Calculated properties

sphalerite-type Al₀.₇₅Sc₀.₂₅N with Ca and Ti occupying 8.33% and 8.33% of the cation sublattice, respectively, stress-free, one quasi-random Al28Sc12Ti4Ca4N48 cell; r2SCAN+rVV10; effective coordination number of Ti: 3.9; mean bond length of Ti: 1.927 Å; effective coordination number of N: 3.7; mean bond length of N: 1.955 Å
Si(110), with one H on each top Si atom, O atom (bonded to Ru, and to Si of the surface; one of 2 alike) of intact adsorbed RuO4, coverage 0.80 per nm²; HSE06 ΔSCF on r2SCAN+rVV10 geometries (remark: not checked against measurements; at best metastable, as a reacted form is lower; a bond of the surface opens; less sure, as electrons probably drifted into a level that the hole pulls down); core-level O 1s binding-energy shift (relative to O bonded to Ru in gaseous RuO4): -3.55 eV
ligand-loss step in which adsorbed Al(CH₃CH(CH₂)CH₃)(Cp) sheds its CH₃CH(CH₂)CH₃ ligand, which stays adsorbed, leaving Al(Cp)*, on the NiAl(100) surface terminated by Al; r2SCAN+rVV10//rev-vdW-DF2 (remark: the same calculation in rev-vdW-DF2 missed its lab check; an adsorbate's ring lies on the surface, and has nearly left its metal); activation barrier from the adsorbed reactant: 0.46 eV
4H-SiC in P6₃mc, magnesium–vacancy defect pair (Mg_Si–V_Si), on the quasi-cubic site of Si and the quasi-cubic site of Si, net spin 0 μB at charge 0 and 1 μB at charge -1, in a metastable form at charge -1; DD-r2SCAN (remark: the same atoms are lower as another defect; the spin is unsure; may be a broken-symmetry spin state); transition level above valence band (0/-1): 1.84 eV; transition level below conduction band (0/-1): 1.66 eV
monoclinic ZrO2 in P21/c, Cl on O's site next to Ga on Zr's site, charge -1, spin 1/2, on the O site with 3 Zr at a mean 2.09 Å, about C1 symmetry, nucleus: Cl with 1 Ga at 2.34 Å and 2 Zr at 2.51 to 2.54 Å, part of the defect, 2.51 Å from the atom with the most spin; DFT-HSE06 (remark: this charge is never the stable one; the isotropic part lacks core polarization; in a test radical the isotropic part was over 25% off the all-electron value); principal ³⁵Cl hyperfine value (smallest in size): -0.23 MHz; principal ³⁵Cl hyperfine value (middle in size): -1.44 MHz; principal ³⁵Cl hyperfine value (largest in size): -1.84 MHz
F/Al(100) at a coverage of 12.6 atoms/nm², recoil ejection of AlF from the surface, kick along the outward normal to the group AlF as a whole with ligands that it shared with its neighbours, which has 5 Al-F, 2 Al-Al and 1 F-Al bonds to the surface and whose Al lies 1.16 Å below the highest atom, 1.27 nm² cell at 0 K; DFT-r2SCAN; mean length of its Al-F bonds to the surface (before the kick): 1.82 Å; mean length of its Al-Al bonds to the surface (before the kick): 2.82 Å; length of its F-Al bond to the surface (before the kick): 1.91 Å; Al-F bond length within the group (before the kick): 1.82 Å; total Bader charge of the group (before the kick): 1.65 e; Bader charge of the kicked Al (before the kick): 2.56 e
cubic Y₂O₃, fluorine–nitrogen defect pair (F_O–N_O), charge +1, spin 1/2, about C1 symmetry, nucleus: N with 4 Y at 2.31 to 2.48 Å, part of the defect and with the most spin; DD-PBE0 on HSE06 geometries; isotropic ¹⁴N hyperfine coupling a: 13.3 MHz; axial ¹⁴N hyperfine coupling b (A∥ = a + 2b): 36.0 MHz; quadrupole coupling eQVzz/h of ¹⁴N: 6.52 MHz; net spin on the atom (in its Voronoi cell): 0.868 electrons
ferroelectric orthorhombic HfO₂, vacancy–hydrogen defect pair (V_O–Hᵢ), charge -1, at a 4-fold site of O, C1 symmetry, local vibrational mode: the highest of 3; DFT-r2SCAN; harmonic wavenumber: 1671 cm-1; harmonic wavenumber (D in place of the defect's H): 1189 cm-1
fluorine-terminated anatase TiO₂(101) (5.2 terminal F/nm², 5.2 bridging F/nm²), surface F atom (bonded to Ti, and to Mo of the adsorbate; level with the adsorbate-free surface's top heavy atom) beside reacted MoO2Cl2 (turned into Cl2FMoO2 (with F from the slab, on F and Ti)), coverage 0.86 per nm²; PBEsol ΔSCF on r2SCAN+rVV10 geometries (remark: its lab check passed, but had no case like this; other products may be lower); core-level F 1s binding energy (from the vacuum level of the adsorbate-free surface, calibrated to one measured line): 691.24 eV
Ta(CH₃O)₂(NH₂)* + CH₃OH* formation from Ta(CH₃OH)(CH₃O)₂(NH₂)* on the (10-11) plane of ε-TaN with a terminating N layer; harmonic transition-state theory on optB88-vdW//rev-vdW-DF2 (remark: the same calculation in rev-vdW-DF2 missed its lab check on barriers); log10 of the forward rate constant in s⁻¹ (200 °C): 12.0; log10 of the forward rate constant in s⁻¹ (300 °C): 12.6; log10 of the forward rate constant in s⁻¹ (400 °C): 13.1; log10 of the backward rate constant in s⁻¹ (300 °C, per site at unit coverages): 5.7
Ga interstitial defect in hydrogenated amorphous silicon nitride with excess Si (SiN:H, 13 at.% H), charge +1, mean over cells; PBEsol on r2SCAN geometries (remark: not checked against measurements; the glass is a bond-switching model); barrier to migrate 10 Å from its lowest site: 1.55 eV
Pca2₁ HfO₂ with Y on 6.25% and Mo on 3.12% of the cation sites, stress-free, one quasi-random Hf29Y2MoO64 cell; DFT-HSE06 (remark: not checked against measurements); lattice constant a: 5.263 Å; lattice constant b: 5.050 Å; lattice constant c: 5.076 Å
aqueous conversion of [AsO2(C3H2O4)(OH)]²⁻ (tetrahedral, singlet, ligand bound by 1 carboxyl O) to [As(C3H2O4)(OH)5]²⁻ (octahedral, singlet, ligand bound by 1 carboxyl O), balanced by liquid water; ligand, in any protonation state: malonate; ωB97M-V/SMD//B3LYP-D4 with no outer waters (remark: not checked against measurements); standard Gibbs energy change at 25 °C: 14.3 kJ/mol
MgZnSe2 in P-4m2, Ag on Mg's site, an ordered alloy; r2SCAN+rVV10; Bader charge of the Ag atom (defect charge -1): 0.28 e
the second transition state in the aqueous cleavage of the Y-O bond of Y(OH)F(H2O)-OY(OH)2(H2O) (a cluster model of Y2O3) by HF, 3 further explicit waters, etchant at 1 mol/L, a path on which the metal first binds the new group; at this point: Y-O breaks; B3LYP-D4/C-PCM; Y-O distance (bond to the leaving group): 3.221 Å; magnitude of the imaginary frequency: 82 cm-1
InGaZnO₄ (R3m) containing 1.4×10²¹ cm⁻³ of Lu_Zn defects (11.1% of Zn sites), crystal with Ga and Zn in separate layers, periodic array of neutral dopants, at the undoped r2SCAN lattice, no spin-orbit coupling; HSE06 on r2SCAN geometries (remark: this method missed its lab check); computed change in the band gap on doping (between the host-like band edges): 0.019 eV
amorphous In-Zn oxide (In:Zn = 1:2), O atom (neighbours Zn at 2.02 Å (which has 4 O), In at 2.12 Å (5 O), Zn at 2.16 Å (5 O), In at 2.19 Å (4 O); 2.85 Å from the defect) at an O vacancy (charge 0; the missing O was bonded to 2 In and 1 Zn; nearest metals Zn at 1.6 Å, In at 1.7 Å, In at 1.8 Å, In at 3.3 Å and Zn at 3.6 Å), 1 eV broadening, energy scale calibrated to ZnO's measured peak; r2SCAN with half a core hole (remark: such values missed their lab check; a learned potential made the glass); peak energy of the O K-edge absorption (5th of 5 peaks): 544.5 eV
transition state of the gas-phase ligand exchange TiCpCl3 + Al(CH3)3 → Ti(CH3)Cl3 + Al(CH3)2Cp, singlet path, step 1 of 2; ωB97X-D3(BJ); magnitude of the imaginary frequency: 147 cm-1; Ti-Al distance (additional bond between the two reactants): 2.87 Å; Ti-Al Mayer bond order (additional bond between the two reactants): 0.19; total Hirshfeld charge on the first reactant's atoms: -0.01 e
amorphous In-Zn oxide (In:Zn = 1:5), In atom (bonded to 4 O; 3.19 Å from the defect) at interstitial H (charge -1; as H on metal; nearest metals In at 1.8 Å, Zn at 2.7 Å, In at 2.8 Å, Zn at 2.9 Å and Zn at 2.9 Å); HSE06 on r2SCAN geometries (remark: such values missed their lab check, which had only other elements; a learned potential made the glass; usually not the lowest form at this charge; includes a lasting rearrangement of the glass); quadrupole coupling C_Q of ¹¹⁵In: -177 MHz
clean amorphous Al₂O₃, Cl atom (in ClH2Si; bonded to Si) of reacted SiH2Cl2 (split into ClH2Si (on O) and Cl (on Al)), coverage 0.90 per nm²; PBEsol ΔSCF on r2SCAN+rVV10 geometries (remark: not checked against measurements; one small patch, and a learned potential made the glass; other products may be lower); core-level Cl 2p3/2 binding-energy shift (relative to Cl bonded to Si in gaseous SiH2Cl2): -0.54 eV
sinoite (Si₂N₂O), boron–nitrogen defect pair (B_Si–N_O), charge +1, spin 1/2, about C1 symmetry, nucleus: Si with 1 O at 1.60 Å and 3 N at 1.70 to 1.81 Å, 2.68 Å from the atom with the most spin; DFT-HSE06 (remark: the isotropic part lacks core polarization); principal ²⁹Si hyperfine value (smallest in size): -42.3 MHz; principal ²⁹Si hyperfine value (middle in size): -42.7 MHz; principal ²⁹Si hyperfine value (largest in size): -55.9 MHz
clean InAs(111)B(2×2) slab, reaction H2(g) → H* + H* (dissociative adsorption) at two atoms of one trimer (bare As and bare As), 1.92 nm² cell; HSE06-D3(BJ)//r2SCAN+rVV10 (remark: not checked against measurements); adsorption energy before reaction (negative if bound): -0.06 eV; reaction energy (from the separated reactants to the product): 0.05 eV
non-crystalline In₂O₃, O atom (bonded to 3 In; 3.85 Å from the defect) at an O vacancy holding one H (charge -1; as H on metal; the missing O was bonded to 3 In; nearest metals In at 1.7 Å, In at 1.9 Å, In at 2.2 Å, In at 3.3 Å and In at 3.7 Å); DFT-r2SCAN (remark: not checked against measurements; a learned potential made the glass; the structure isn't a minimum in HSE06; it may ionize in a larger cell; metals trap two of the electrons, and in HSE06 such forms are almost never as stable as charge +1; without the cell's charged background, about 0.2 eV higher per unit of positive charge; with the core hole its sign may differ); initial-state O 1s binding-energy shift (relative to its element's mean in the defect-free film): -0.55 eV; initial-state O 1s binding-energy shift (relative to the same atom without the defect): -0.10 eV
hexagonal La2O3 in P-3m1, Co on La's site, net spin 5 μB at charge +1 and 4 μB at charge 0; DD-r2SCAN (remark: such values missed their lab check); relaxation energy (charge +1, from the geometry of charge 0): 1.11 eV; Huang Rhys factor (charge +1, from the geometry of charge 0): 28; effective phonon energy (charge +1, along the +1/0 configuration coordinate): 34 meV; relaxation energy (charge 0, from the geometry of charge +1): 1.16 eV; Huang Rhys factor (charge 0, from the geometry of charge +1): 31; effective phonon energy (charge 0, along the +1/0 configuration coordinate): 33 meV
amorphous 2:1:3 indium-gallium-zinc oxide, In atom (bonded to 5 O; 3.50 Å from the defect) at interstitial H (charge -1; as H on metal; nearest metals Zn at 1.7 Å, Zn at 1.8 Å, Zn at 1.9 Å, Ga at 3.5 Å and In at 3.5 Å); DFT-r2SCAN (remark: not checked against measurements; a learned potential made the glass; usually not the lowest form at this charge; includes a lasting rearrangement of the glass; without the cell's charged background, about 0.2 eV higher per unit of positive charge; with the core hole its sign may differ); initial-state In 1s binding-energy shift (relative to its element's mean in the defect-free film): -0.01 eV; initial-state In 1s binding-energy shift (relative to the same atom without the defect): 0.10 eV
otherwise chlorine-terminated Ge(001) 2x1 surface, reaction Si3H8(g) → SiH(SiH3)2* + H* (dissociative adsorption) at the two atoms of one dimer (bare Ge and bare Ge), 2.56 nm² cell; RPBE//r2SCAN+rVV10 (remark: r2SCAN+rVV10 missed its lab check on barriers); activation barrier (from the adsorbed state): 0.46 eV; transition-state energy (relative to the separated reactants): 0.69 eV; reverse barrier: 1.16 eV; overall barrier (largest rise from any state to a later one): 0.69 eV
clean TiC(100) surface, ordered monolayer of the phosphonic acid C8H19O3P (R-PO(OH)2 → RPO3H* + ½ H2, R = octyl), 3.57 molecules per nm², 1 per cell; optB88-vdW on rev-vdW-DF2 geometries (remark: not checked against measurements); reaction energy per molecule (from the uncoated surface and the gas, negative if favourable): -2.85 eV
wurtzite GaN in P6₃mc, boron–lithium defect pair (B_Ga–Li_Ga), net spin 1 μB at charge +1 and 0 μB at charge 0, in a metastable form at charge +1; DFT-HSE06 (remark: the same atoms are lower as another defect; such barriers missed their lab check, and real ones can be far lower); classical capture barrier from the configuration-coordinate curves (electron capture at charge +1): 1.35 eV
bare Ir(111), band of the bend of CH bonded to two C and Co (the 5th highest in wavenumber of 6 such; 2 modes per cell) at the reacting site after the step CoCp(CO)2 → Co(C5H5)(CO)* + CO*, 1.0 nm² cell; r2SCAN+rVV10 (remark: such values missed their lab check in r2SCAN+rVV10; the product may have lower forms); harmonic wavenumber of the band's lowest mode: 931 cm-1; harmonic wavenumber of the band's highest mode: 953 cm-1
gaseous GeMeCl2, name: dichloro(methyl)germanium; binary-encounter-Bethe (BEB) theory on G0W0 levels//ωB97X-D3(BJ) (remark: not checked against measurements); electron-impact ionization rate coefficient (Maxwellian electrons, kT = 2 eV): 3.4e-16 m³/s; electron-impact ionization rate coefficient (Maxwellian electrons, kT = 3 eV): 2.9e-15 m³/s; electron-impact ionization rate coefficient (Maxwellian electrons, kT = 5 eV): 1.9e-14 m³/s; electron-impact ionization rate coefficient (Maxwellian electrons, kT = 10 eV): 1e-13 m³/s
H_i near the amorphous-Al₂O₃/β-Ga₂O₃(-201) heterointerface, 0.2 Å into the β-Ga2O3 from interface 1, bonded to 1 O at charge +1, bonded to 3 Al at charge -1, Fermi level at the VBM of β-Ga2O3, against H2 molecules; HISS (remark: one site in one model; not checked against measurements); formation energy (charge +1): -3.94 eV; formation energy (charge 0): 2.84 eV; formation energy (charge -1): 6.22 eV
clean wurtzite ZnO(10-10), Cl atom (bonded to 2 Zn of the surface) of reacted BCl3 (split into BCl2 (on O and Zn) and Cl (on Zn)), coverage 0.75 per nm²; PBEsol ΔSCF on r2SCAN+rVV10 geometries (remark: its lab check passed, but had no case like this; other products may be lower); core-level Cl 2p3/2 binding energy (from the vacuum level of the adsorbate-free surface, calibrated to one measured line): 203.80 eV